Q: What does PBE0-D3(BJ)//ωB97X-D3(BJ) give for the exchange reaction RuOF4(g) + SiH(CH3)3(g) → RuH(O)F3(g) + SiF(CH3)3(g) (remark: not checked against measurements; a species has a lower, rearranged form)?
A: The ΔH_r(T = 298 K) is -184.0 kJ/mol.